DFT results

formula & symmetry & functional & result \\
\hline
Ga$_{4}$Ag$_{4}$Sr$_{3}$ & Immm & r²SCAN & E$_{form}$ -0.4 eV/atom \\
Bi4In2S9 & P-3c1 & r2SCAN's bands fitted to HSE06's (with spin-orbit coupling) & band gap used in the calculation (HSE06 with spin-orbit coupling) 0.85 eV \\